Calculated properties

DD-r2SCAN predicts that an O–O defect pair (O_i–O_i) in InGaZnO4 in P2/m (cation-ordered structure, total magnetic moment 0 μB for q = 0 and 1 μB for q = -1, metastable configuration at q = 0) (remark: a lower electronic state was found; it has rearranged away from the named sites; one charge is never the lowest (negative U); the pair isn't bound at some charges; from an extrapolated curve; such values missed their lab check) has a reorganisation energy λ for q = -1, starting at the q = 0 equilibrium geometry of 4.68 eV. DD-r2SCAN predicts that a F–C defect pair (F_i–C_Si) in 4H-SiC in P63mc (Si_h site, net magnetic moment 1 μB at q = 0 and 0 μB at q = -1, not the lowest-energy form but a metastable one at q = -1) (remark: one charge is never the lowest (negative U); the pair isn't bound at some charges; such values missed their lab check) has a reorganisation energy λ for q = 0, starting at the q = -1 equilibrium geometry of 1.09 eV, a Huang–Rhys factor in charge state 0, starting from the geometry of charge state -1 of 27, an effective vibrational energy ħΩ of the charge 0 state along the 0/-1 configuration coordinate of 38 meV, a reorganisation energy λ for q = -1, starting at the q = 0 equilibrium geometry of 0.55 eV, a Huang–Rhys factor in charge state -1, starting from the geometry of charge state 0 of 15 and an effective vibrational energy ħΩ of the charge -1 state along the 0/-1 configuration coordinate of 33 meV. DD-r2SCAN predicts that a vacancy–Sc defect pair (V_O–Sc_Hf) in ordered Hf0.5Zr0.5O2 in Pc (on the O sublattice with 2 Hf and 2 Zr neighbours, average bond length 2.19 Å, total magnetization 1 μB for q = -2 and 0 μB for q = -3, in a metastable structure at q = -3) (remark: the pair isn't bound at some charges; such values missed their lab check) has a reorganisation energy λ for q = -2, starting at the q = -3 equilibrium geometry of 0.76 eV, a Huang–Rhys factor in charge state -2, starting from the geometry of charge state -3 of 17, an effective vibrational energy ħΩ of the charge -2 state along the -2/-3 configuration coordinate of 34 meV, a reorganisation energy λ for q = -3, starting at the q = -2 equilibrium geometry of 0.66 eV, a Huang–Rhys factor in charge state -3, starting from the geometry of charge state -2 of 15 and an effective vibrational energy ħΩ of the charge -3 state along the -2/-3 configuration coordinate of 33 meV. hybrid DFT (HSE06) predicts that a S–Al defect pair (S_Ge–Al_Ge) in diamond-cubic Ge in Fd-3m (total magnetic moment 0 μB for q = +1 and 1 μB for q = 0) (remark: depends on the cell's size; such values missed their lab check) has a reorganisation energy λ for q = +1, starting at the q = 0 equilibrium geometry of 0.04 eV, a Huang–Rhys factor in charge state +1, starting from the geometry of charge state 0 of 3.1, an effective vibrational energy ħΩ of the charge +1 state along the +1/0 configuration coordinate of 14 meV, a reorganisation energy λ for q = 0, starting at the q = +1 equilibrium geometry of 0.04 eV, a Huang–Rhys factor in charge state 0, starting from the geometry of charge state +1 of 2.7 and an effective vibrational energy ħΩ of the charge 0 state along the +1/0 configuration coordinate of 13 meV. hybrid DFT (HSE06) gives Pt on Al's site in wurtzite AlN in P63mc (net spin 1 μB at charge +2 and 2 μB at charge +1) (remark: such values missed their lab check) a reorganisation energy λ for q = +2, starting at the q = +1 equilibrium geometry of 0.61 eV, a Huang–Rhys factor in charge state +2, starting from the geometry of charge state +1 of 11, an effective vibrational energy ħΩ of the charge +2 state along the +2/+1 configuration coordinate of 43 meV, a reorganisation energy λ for q = +1, starting at the q = +2 equilibrium geometry of 0.68 eV, a Huang–Rhys factor in charge state +1, starting from the geometry of charge state +2 of 12 and an effective vibrational energy ħΩ of the charge +1 state along the +2/+1 configuration coordinate of 45 meV. HISS gives W at the Al position (W_Al) in α-Al2O3 in R-3c (total magnetic moment 1 μB for q = +2 and 2 μB for q = +1) (remark: a lower state was found; such values missed their lab check) a reorganisation energy λ for q = +2, starting at the q = +1 equilibrium geometry of 1.25 eV, a Huang–Rhys factor in charge state +2, starting from the geometry of charge state +1 of 15, an effective vibrational energy ħΩ of the charge +2 state along the +2/+1 configuration coordinate of 78 meV, a reorganisation energy λ for q = +1, starting at the q = +2 equilibrium geometry of 1.29 eV, a Huang–Rhys factor in charge state +1, starting from the geometry of charge state +2 of 15 and an effective vibrational energy ħΩ of the charge +1 state along the +2/+1 configuration coordinate of 76 meV. DFT (r2SCAN) predicts that Fe at the La position (Fe_La) in hexagonal La2O3 (total magnetic moment 5 μB for q = 0 and 4 μB for q = -1) (remark: such values missed their lab check) has a reorganisation energy λ for q = 0, starting at the q = -1 equilibrium geometry of 1.61 eV and a reorganisation energy λ for q = -1, starting at the q = 0 equilibrium geometry of 1.15 eV. HISS predicts that La at the Ca position (La_Ca) in CaF2 in Fm-3m (total magnetic moment 0 μB for q = +1 and 1 μB for q = 0) (remark: such values missed their lab check) has a reorganisation energy λ for q = +1, starting at the q = 0 equilibrium geometry of 1.67 eV, a Huang–Rhys factor in charge state +1, starting from the geometry of charge state 0 of 41, an effective vibrational energy ħΩ of the charge +1 state along the +1/0 configuration coordinate of 36 meV, an effective vibrational energy ħΩ of the charge 0 state along the +1/0 configuration coordinate of 36 meV and a PL FWHM (0 K, hole capture, initial charge 0) of 0.64 eV. DD-r2SCAN gives a vacancy–C defect pair (V_O–C_O) in α-quartz SiO2 in P3221 (total magnetic moment 1 μB for q = -1 and 0 μB for q = -2) (remark: such values missed their lab check) a reorganisation energy λ for q = -1, starting at the q = -2 equilibrium geometry of 1.60 eV, a Huang–Rhys factor in charge state -1, starting from the geometry of charge state -2 of 30, an effective vibrational energy ħΩ of the charge -1 state along the -1/-2 configuration coordinate of 47 meV, a reorganisation energy λ for q = -2, starting at the q = -1 equilibrium geometry of 1.60 eV, a Huang–Rhys factor in charge state -2, starting from the geometry of charge state -1 of 29 and an effective vibrational energy ħΩ of the charge -2 state along the -1/-2 configuration coordinate of 49 meV. HISS gives N at the O position (N_O) in tetragonal rutile SnO2 (total magnetic moment 2 μB for q = +1 and 1 μB for q = 0) (remark: one charge is never the lowest (negative U); such values missed their lab check) a reorganisation energy λ for q = +1, starting at the q = 0 equilibrium geometry of 1.18 eV, a Huang–Rhys factor in charge state +1, starting from the geometry of charge state 0 of 39, an effective vibrational energy ħΩ of the charge +1 state along the +1/0 configuration coordinate of 26 meV, a reorganisation energy λ for q = 0, starting at the q = +1 equilibrium geometry of 1.63 eV, a Huang–Rhys factor in charge state 0, starting from the geometry of charge state +1 of 41 and an effective vibrational energy ħΩ of the charge 0 state along the +1/0 configuration coordinate of 36 meV. DFT (r2SCAN) predicts that a zinc-on-boron substitution in c-boron nitride (net spin 2 μB at charge +1 and 1 μB at charge 0) (remark: one charge would lose its carrier to a band; depends on the cell's size; such values missed their lab check) has a reorganisation energy λ for q = +1, starting at the q = 0 equilibrium geometry of 0.23 eV, a Huang–Rhys factor in charge state +1, starting from the geometry of charge state 0 of 1.9, an effective vibrational energy ħΩ of the charge +1 state along the +1/0 configuration coordinate of 77 meV, a reorganisation energy λ for q = 0, starting at the q = +1 equilibrium geometry of 0.23 eV, a Huang–Rhys factor in charge state 0, starting from the geometry of charge state +1 of 1.9 and an effective vibrational energy ħΩ of the charge 0 state along the +1/0 configuration coordinate of 84 meV. hybrid DFT (HSE06) predicts that a F–Li defect pair (F_i–Li_Ga) in wurtzite GaN (total magnetic moment 0 μB for q = -1 and 1 μB for q = -2) (remark: a lower electronic state was found; such values missed their lab check) has a reorganisation energy λ for q = -1, starting at the q = -2 equilibrium geometry of 2.12 eV. HISS gives a Cu interstitial (Cu_i) in zinc-blende Si0.5Ge0.5 in F-43m (ordered alloy, total magnetic moment 0 μB for q = +1 and 1 μB for q = 0) (remark: such values missed their lab check) a reorganisation energy λ for q = +1, starting at the q = 0 equilibrium geometry of 0.02 eV, a Huang–Rhys factor in charge state +1, starting from the geometry of charge state 0 of 0.50, an effective vibrational energy ħΩ of the charge +1 state along the +1/0 configuration coordinate of 32 meV, a reorganisation energy λ for q = 0, starting at the q = +1 equilibrium geometry of 0.01 eV, a Huang–Rhys factor in charge state 0, starting from the geometry of charge state +1 of 0.48 and an effective vibrational energy ħΩ of the charge 0 state along the +1/0 configuration coordinate of 31 meV. HISS gives As on Zr's site in monoclinic ZrO2 in P21/c (net spin 0 μB at charge +1 and 1 μB at charge 0) (remark: one charge is never the lowest (negative U); such values missed their lab check) a reorganisation energy λ for q = +1, starting at the q = 0 equilibrium geometry of 2.35 eV and a reorganisation energy λ for q = 0, starting at the q = +1 equilibrium geometry of 2.40 eV. hybrid DFT (HSE06) predicts that Bi on B's site in cubic BAs in F-43m (remark: unreliable, as a larger cell changes the relaxation energy greatly) has a lattice relaxation energy for hole capture by the 0 charge state of 0.25 eV and a mean phonon energy ħω for hole capture at q = 0 of 28 meV. HISS gives B at the Si position (B_Si) in sinoite (Si2N2O) (total magnetic moment 1 μB for q = 0 and 0 μB for q = -1) (remark: such values missed their lab check) a reorganisation energy λ for q = 0, starting at the q = -1 equilibrium geometry of 1.09 eV, a Huang–Rhys factor in charge state 0, starting from the geometry of charge state -1 of 14, an effective vibrational energy ħΩ of the charge 0 state along the 0/-1 configuration coordinate of 72 meV, a reorganisation energy λ for q = -1, starting at the q = 0 equilibrium geometry of 1.26 eV, a Huang–Rhys factor in charge state -1, starting from the geometry of charge state 0 of 14 and an effective vibrational energy ħΩ of the charge -1 state along the 0/-1 configuration coordinate of 82 meV. DFT (r2SCAN) predicts that Ga at a substitutional site (Ga_C) in diamond (C) (total magnetic moment 1 μB for q = 0 and 0 μB for q = -1) (remark: from an extrapolated curve; such values missed their lab check) has a reorganisation energy λ for q = 0, starting at the q = -1 equilibrium geometry of 0.09 eV and a Huang–Rhys factor in charge state 0, starting from the geometry of charge state -1 of 1.3. hybrid DFT (HSE06) predicts that Fe on Mg's site in MgO in Fm-3m (net spin 4 μB at charge +2 and 5 μB at charge +1) (remark: from an extrapolated curve; such values missed their lab check) has a reorganisation energy λ for q = +2, starting at the q = +1 equilibrium geometry of 1.19 eV and a Huang–Rhys factor in charge state +2, starting from the geometry of charge state +1 of 18. DD-r2SCAN gives a H–Ca defect pair (H_i–Ca_Hf) in monoclinic HfO2 (net magnetization 0 μB (q = +1), 1 μB (q = 0), metastable geometry for q = 0) (remark: one charge is never the lowest (negative U); such values missed their lab check) a reorganisation energy λ for q = 0, starting at the q = +1 equilibrium geometry of 4.56 eV. hybrid DFT (HSE06) gives Ba at the Al position (Ba_Al) in zinc-blende AlSb (remark: unreliable, as a larger cell changes the relaxation energy greatly; not checked against measurements) a structural relaxation energy after a defect of charge 0 captures an electron of 0.32 eV and a mean phonon energy ħω for electron capture at q = 0 of 18 meV. hybrid DFT (HSE06) predicts that a vacancy of Ti in rutile TiO2 in P42/mnm (net spin 0 μB at charge -2 and 1 μB at charge -3, in a metastable form at charge -3) (remark: one charge is never the lowest (negative U); an unsure charge correction; depends on the cell's size; from an extrapolated curve; such values missed their lab check) has a reorganisation energy λ for q = -3, starting at the q = -2 equilibrium geometry of 0.81 eV and a Huang–Rhys factor in charge state -3, starting from the geometry of charge state -2 of 14. DD-RSH-CAM predicts that Rh at the Ga position (Rh_Ga) in zinc-blende GaAs (remark: unreliable, as a larger cell changes the relaxation energy greatly) has a structural relaxation energy after a defect of charge +1 captures an electron of 0.34 eV. DD-r2SCAN predicts that P on the Ga site (P_Ga) in zinc-blende GaP (total magnetic moment 1 μB for q = +1 and 0 μB for q = 0) (remark: such values missed their lab check) has a reorganisation energy λ for q = 0, starting at the q = +1 equilibrium geometry of 0.33 eV. DFT (r2SCAN) predicts that P at the O position (P_O) in β-Ga2O3 (at the O site with 4 Ga neighbors (average distance 2.01 Å), spin moment 1 μB in the +4 charge state and 0 μB in the +3 charge state) (remark: it has rearranged away from the named sites; one charge is never the lowest (negative U); the same atoms are lower as another defect; an unsure charge correction; such values missed their lab check) has a reorganisation energy λ for q = +4, starting at the q = +3 equilibrium geometry of 1.14 eV and a reorganisation energy λ for q = +3, starting at the q = +4 equilibrium geometry of 1.78 eV.